Computed values

At the r2SCAN level, the Al2As4GeZn(130) surface in Cmc21 shows a γ_surf of 0.71 J m⁻².
At the r2SCAN+rVV10 level, AlOSbSr in P63mc shows a formation enthalpy of -1.88 eV/atom.